DFT results

We ran r²SCAN on interstitial N at the coincidence interface of RuAl(110) with Ta-terminated WC-type TaN(0001) (one solute atom per 1.51 nm², matched at 6:10 surface cells, rotated by 24.7°, TaN strained by 1.6% and -0.5%) (remark: not checked against measurements; an idealized interface, with no sites tried inside the TaN; its electronic state is unsure; the host has moments that may be an artifact; the conductor would break within itself first) and found that its free-surface segregation energy from an interstitial site in bulk RuAl (negative if bound), solute on the TaN fracture surface is -3.36 eV.
We ran rev-vdW-DF2 on the reaction Mo((CH3)3CN)2(C2H5)Cl* → Mo((CH3)3CN)2Cl* + C2H5* on Mo(110) (remark: this method missed its lab check; a bond is so stretched that an adsorbate may be little more than its pieces; an earlier saddle may be higher) and found that its activation energy (Ea) relative to the adsorbed reactant state is 0.17 eV.
We ran HSE on polar orthorhombic (Pca21) ZrO2 with N on 3.12% of the anion sites and compensating vacancies on 1.56% of the O sites (stress-free, Zr32O61N2 cell, single domain, axis 1 the long one and 3 along the polarization as counted from fluorite) (remark: not checked against measurements) and found that its C44 is 85 GPa, its C55 is 79 GPa and its C66 is 113 GPa.
We ran HSE06 on r2SCAN+rVV10 geometries on a free-standing (010) slab of polar orthorhombic (Pca21) ZrO2 with 2 cation layers (polar axis c, with 2 H2O taken up on each face per 27 Å² cell) (remark: the same calculation in r2SCAN+rVV10 missed its lab check) and found that its E_surf (mean of both faces, relative to the crystal and free H2O at 0 K) is -0.02 J m-2.
When C_O–N_O in monoclinic HfO2 (charge +3, on the O site with 3 Hf at 2.04 to 2.14 Å) is calculated with r²SCAN, the Bader charge of one Hf atom 3.0 Å from the defect center is 2.63 e, the Bader charge of one Hf atom 3.1 Å from the defect center is 2.64 e, the O Bader charge averaged over 2 atoms located 3.2 Å from the center of the defect is -1.29 e, the Bader charge of one O atom 3.5 Å from the defect center is -1.35 e, the Bader charge of one Hf atom 3.5 Å from the defect center is 2.64 e and the Bader charge of one O atom 3.6 Å from the defect center is -1.29 e.
When Si–O bond cleavage by HCl in the low-k organosilicate cluster model Si(CH3)(OH)2-OSiH3 in aqueous solution (3 further explicit waters, etchant at 1 mol/L, its parts already together, associative path) is calculated with B3LYP-D4/C-PCM (remark: this method missed its lab check), the ΔG(lower → upper point) at T = 25 °C using the barrier-determining pair from ωB97M-V is 93.2 kJ mol⁻¹.
When the etch step (*O)3Si(OH) + HF(g) → (*O)3SiF + H2O(g) (HF replacing OH) on a-SiO2 (1.4 free OH nm⁻²) (at the Si that starts bonded to O at 1.62, O at 1.63, O at 1.65 and O at 1.66 Å, whose 1.62 Å bond breaks, 1.45 nm² cell) is calculated with RPBE//r2SCAN+rVV10 (remark: r2SCAN+rVV10 missed its lab check on barriers; one patch of a glass that a learned potential made; one site of one small amorphous model; the surface is metastable, as it has a lower form), the activation energy from the adsorbed state is 1.04 eV, the transition-state energy minus the sum of the isolated reactant energies is 0.87 eV and the energy barrier for the back reaction from the adsorbed product complex is 0.68 eV.
We ran HSE06 (partly with r2SCAN force constants) + T-matrix and Boltzmann transport on oxygen vacancies in ZnInGaO4 in R3m, no. 160 (ordered model, (1 Ga + 3 In)-coordinated O site, charge +2, no free-carrier scattering, 1e20 defects/cm³) (remark: the same calculation in r2SCAN missed its lab check on dopants that give free carriers; the defect's scattering is probably a little low; the real, disordered material conducts heat much less well; a lower structure may have been missed; this charge state may not be the stable one) and found that its lattice thermal conductivity perpendicular to the c axis at room temperature is 23.6 W/(m·K) and its phonon thermal conductivity parallel to the c-axis at room temperature is 17.1 W/(m·K).
We ran r2SCAN + transition-state theory on amorphous indium gallium zinc oxide (In:Ga:Zn = 4:2:3 in atomic ratio) with interstitial hydrogen (168-atom sample no. 6) (remark: a learned potential made the glass; the activation energy is too high, to judge by measurements) and found that its effective activation energy of defect diffusion, charge state +1, 100 to 400 °C is 1.23 eV and its log10 of the Arrhenius prefactor of the diffusivity in cm²/s for charge +1 between 100 and 400 °C is -1.0.
We ran transition-state theory on RPBE//r2SCAN+rVV10 on the reaction AsH2C(CH3)3(g) → AsHC(CH3)3* + H* (dissociative adsorption) at the two atoms of one dimer (bare Si and bare Si) on H-terminated Si(001)-(2×1) except at the reaction site (2.36 nm² cell) (remark: r2SCAN+rVV10 missed its lab check on barriers) and found that its log10 of the rate constant in s⁻¹ from the adsorbed state at 400 °C is 10.8, its log10 of the rate constant in s⁻¹ from the adsorbed state at 600 °C is 11.3 and its log10 of the rate constant in s⁻¹ from the adsorbed state at 800 °C is 11.6.
When cubic SiC (3C, F-43m) doped with 7.6×10²⁰ cm⁻³ N (1.56% of the C sites) (periodic array of neutral dopants, at the undoped r2SCAN lattice, no spin-orbit coupling) is calculated with LAK on r2SCAN geometries (remark: not checked against measurements), the number of delocalised electrons contributed per dopant is 1.
When Sn at the Σ7 symmetric tilt grain boundary with [0001] tilt axis and (21-30) boundary plane in hcp Ru (one solute atom per 0.61 nm²) is calculated with r²SCAN (remark: not checked against measurements; the host has moments that may be an artifact), the segregation energy to the free surface, referenced to a substitutional solute in bulk Ru, without solute migration to another surface site after cleavage (negative favours segregation) is -2.35 eV.
When the gas-phase formation of Nb(SiH3)Br4 and HBr from NbBr5 and SiH4 by silylation is calculated with transition-state theory with Eckart tunneling on ωB97M-V//ωB97X-D3(BJ) (remark: not checked against measurements), the log10 k at 100 °C (high-pressure limit, k in cm³ molecule⁻¹ s⁻¹) is -28.9, the log10 k at 200 °C (high-pressure limit, k in cm³ molecule⁻¹ s⁻¹) is -25.5, the log10 k at 300 °C (high-pressure limit, k in cm³ molecule⁻¹ s⁻¹) is -23.3 and the log10 k at 400 °C (high-pressure limit, k in cm³ molecule⁻¹ s⁻¹) is -21.7.
When La5Pb3P in P63/mcm, no. 193 (r2SCAN structure) is calculated with r2SCAN + SOC (remark: its Fermi surface is small, so slight doping could change this greatly), the vF (Fermi-surface average) is 1.50 ×10⁵ m/s.
When the reaction N2(g) → N2* (addition to dangling bonds; one N atom bonds to each site) at an atom of a step's edge and a top atom bonded to it (bare C and bare Si) on H-covered 4H-SiC(0001) with bilayer steps, apart from the reacting sites (2.62 nm² cell) is calculated with rev-vdW-DF2//r2SCAN+rVV10 (remark: r2SCAN+rVV10 missed its lab check on barriers), the activation energy from the adsorbed state is 1.06 eV, the ΔE‡ measured from the infinitely separated reactants is 0.87 eV, the backward reaction barrier is 0.10 eV and the Ea,overall (largest energy increase from any state to a later one) is 1.06 eV.
When O atom loss from gaseous COBr to form CBr is calculated with PBE0-D3(BJ)//ωB97X-D3(BJ) (remark: not checked against measurements), the bond dissociation energy D_0 is 7.57 eV.
When the gas-phase ion-pair formation e⁻ + MoO2EtCl → MoO2Et⁺ + Cl⁻ + e⁻ is calculated with B2GP-PLYP-D3(BJ)//ωB97X-D3(BJ) (remark: not checked against measurements), the thermodynamic threshold energy at 0 K is 8.94 eV.
We ran r²SCAN on an O atom (bonded to 2 In and 3 Zn; 3.60 Å from the defect) at interstitial H (charge -1; as a hydroxyl; nearest metals Zn at 2.0 Å, In at 2.4 Å, In at 2.7 Å, In at 2.7 Å and In at 3.0 Å) in amorphous In-Zn oxide (In:Zn = 1:1) (remark: not checked against measurements; a learned potential made the glass; metals trap two of the electrons, and in HSE06 such forms are almost never as stable as charge +1; without the cell's charged background, about 0.2 eV higher per unit of positive charge; with the core hole its sign may differ) and found that its initial-state O 1s binding energy relative to the average for oxygen in the defect-free film is 0.34 eV and its O 1s BE shift (initial state only, same atom, defective minus pristine) is 0.24 eV.
When an Li atom dissolved interstitially in amorphous Ga2O3 (charge +1, mean over cells) is calculated with r²SCAN (remark: a learned potential made the glass), the Bader charge of Li at the migration saddle point is 0.89 e, the total spin moment at the transition state (TS) of the hop is 0 Bohr magnetons, the nearest-neighbor distance of Li at the transition state of migration is 1.83 angstrom and the host strain energy at the saddle point of the hop is 1.52 eV.
We ran PBEsol on rescaled r2SCAN geometries on (111) cleavage with O occupying interstitial sites on the fracture plane in Al in Fm-3m, no. 225 (3.63 O per nm² or 1 per 4 primitive cells of the plane, neutral cell, cut between atomic planes 2.30 Å apart) (remark: not checked against measurements) and found that its change in relaxed work of separation per O atom (bulk-to-surface segregation energy, negative if embrittling) is -0.94 eV, its change in relaxed work of separation ΔW_sep/W_sep,0 relative to the pure crystal is -27.7 % and its relaxed work of separation W_sep (both surfaces combined) is 1.413 J m-2.
When SiF3I_ads → SiF3_ads + I_ads on silicon-terminated Mo3Si(110) is calculated with harmonic transition-state theory on rev-vdW-DF2 (remark: this method missed its lab check on barriers), the decadic logarithm of the forward rate coefficient in s⁻¹ at 200 °C is 10.6, the decadic logarithm of the forward rate coefficient in s⁻¹ at 300 °C is 10.9, the decadic logarithm of the forward rate coefficient in s⁻¹ at 400 °C is 11.1, the lg(k_rev/s⁻¹) at 300 °C, site-normalised, unit coverages is 1.0 and the log₁₀ of the surface reaction probability per collision from the gas phase at 300 °C is -1.3.
When the reaction Ti(C6H6)* → Ti* + C6H6* on Al-terminated γ-TiAl(110) is calculated with RPBE//rev-vdW-DF2 (remark: may include the slab's own magnetism), the activation energy (Ea) relative to the adsorbed reactant state is 2.05 eV.
When gaseous NH2 (name: amino radical) is calculated with binary-encounter-Bethe (BEB) theory on Hartree-Fock orbitals with an ωB97M-V threshold (remark: not checked against measurements), the total electron-impact ionization cross section at the peak is 2.49 Å² and the incident electron energy at maximum ionization cross section is 84 eV.
We ran RPBE//rev-vdW-DF2 on the surface reaction CH3NC(CH3)NCH_ads → CH3NC(CH3)NC_ads + H_ads on single-crystal Cu(111) and found that its activation energy (Ea) relative to the adsorbed reactant state is 0.80 eV.
When Al(CH3)3I adsorbed on θ-CuAl2(001) with Al termination is calculated with RPBE//rev-vdW-DF2 (remark: the same calculation in rev-vdW-DF2 missed its lab check; some starts fell apart, so it may be short-lived), the formation energy ΔEf with respect to solid aluminum and gaseous CH4, HI and H2 is 0.61 eV.
We ran r2SCAN+rVV10 on an M-phase (P21/c) Hf0.5Zr0.5O2 (010) film with 6 layers of metal ions and vacuum on both sides (Hf and Zr in alternate planes, bare) (remark: not checked against measurements; the k-mesh can miss a band edge) and found that its χ (bulk CBM, two-surface average) is 3.90 eV.
When a Ta atom (bonded to 5 F, and to 2 Ru and Al of the surface) of intact adsorbed TaF5 on bare RuAl(110) surface (coverage 1.00 per nm²) is calculated with RPBE ΔSCF on r2SCAN+rVV10 geometries (remark: not checked against measurements; less sure for a transition metal in a compound), the tantalum 4f7/2 core-electron binding energy shift (ΔCEBE) from Ta bonded to 5 F in gaseous TaF5, after addition of the work function of the surface without adsorbate is -5.60 eV.
We ran r²SCAN on a Ga atom (neighbours O at 1.84, 1.85, 1.89 and 1.91 Å; nearest metal Ga at 3.01 Å; 4.41 Å from the defect) at an O vacancy holding one H (charge 0; as H on metal; the missing O was bonded to 3 Ga; nearest metals Ga at 1.8 Å, Ga at 1.8 Å, Ga at 2.5 Å, Ga at 3.1 Å and Ga at 3.4 Å) in glassy Ga2O3 (remark: a learned potential made the glass; this form is never the stable one in HSE06) and found that its s contribution to the local spin moment in the PAW sphere is 0.005 electrons, its spin-up minus spin-down p occupancy of the atom's PAW sphere is 0.005 electrons and its on-site d spin population (PAW sphere) is 0.001 electrons.
When a w-Al0.67Sc0.33N(0001) capacitor (W(110) electrodes, shorted, V = 0) (8 cation planes thick, ordered alloy with zigzag chains of the rarer cation, bcc W strained to fit the film, abrupt single-domain model, at the interface that the polarization points away from) is calculated with r2SCAN+rVV10 (remark: not checked against measurements), the areal density of Sc(film)–W(electrode) contacts is 15.7 per nm², the smallest interatomic separation between film-side Sc and electrode-side W is 2.70 angstrom and the average length of interfacial contacts between Sc atoms of the film and W atoms of the electrode is 3.31 angstrom.
When SiFCH3 adsorbed on Ni-terminated δ-Ni2Si(100) (axes b < a < c) is calculated with RPBE//rev-vdW-DF2 (remark: the same calculation in rev-vdW-DF2 missed its lab check), the E_form using CH4, SiH4, HF and H2 gases as references is -1.05 eV.
We ran ωB97M-V//r2SCAN+rVV10 on an inhibitor layer of butylphosphonic acid (bound by BuPO3H2 + OH* → PC4H10O3* + H2O) on amorphous WO3 with 4.1 OH per nm² (a model of tungsten's native oxide) (1.46 nm² cell) (remark: r2SCAN+rVV10 missed its lab check on layers' densities and losses; one patch of a glass that a learned potential made) and found that its reaction energy per additional molecule on increasing the coverage from 0 to 0.7 nm⁻² is -1.20 eV.
We ran r²SCAN on an unsupported Ø 0.63 nm nanowire with [110] axial orientation, made of Ir in Fm-3m, no. 225 (6 atoms per repeat, 300 K, current along the wire) (remark: not checked against measurements; the relaxation wasn't fully converged; magnetic here, unlike the bulk, perhaps spuriously; functionals differ widely on its moments) and found that its ballistic conductance G with a rigid -0.2 eV shift of the Fermi level is 6.36 G₀, its ballistic conductance G with a rigid -0.1 eV shift of the Fermi level is 6.93 G₀, its ballistic conductance G with a rigid +0.1 eV shift of the Fermi level is 7.33 G₀ and its ballistic conductance G with a rigid +0.2 eV shift of the Fermi level is 6.96 G₀.